Formula & System & Method & Remark & Result \\
\hline
amorphous Ga-Zn oxide (Ga:Zn = 5:1) & Ga atom (with a share of the trapped electrons; neighbours O at 1.86, 1.93 and 1.94 Å; nearest metal Ga at 2.51 Å; 2.6 Å from the defect) at interstitial H (charge -1; as a hydroxyl; nearest metals Zn at 2.5 Å, Ga at 2.5 Å, Ga at 2.5 Å, Ga at 2.6 Å and Ga at 2.8 Å) & r²SCAN & such values missed their lab check; a learned potential made the glass; metals trap two of the electrons; includes a lasting rearrangement of the glass; the sign means little, as η is near 1 & quadrupole coupling C_Q of ⁷¹Ga -20.4 MHz; field-gradient asymmetry η 0.94 \\
amorphous Ga-Zn mixed oxide with a molar Ga-to-Zn ratio of 2:1 & Ga atom (bonded to 4 O; 3.32 Å from the defect) at an O vacancy holding two H (charge 0; as two H on metals; the missing O was bonded to 2 Ga and 1 Zn; nearest metals Ga at 2.0 Å, Zn at 2.0 Å, Ga at 2.3 Å, Ga at 3.2 Å and Ga at 3.2 Å) & LAK on r2SCAN geometries & such values missed their lab check; a learned potential made the glass & quadrupole coupling C_Q of ⁷¹Ga -16.1 MHz \\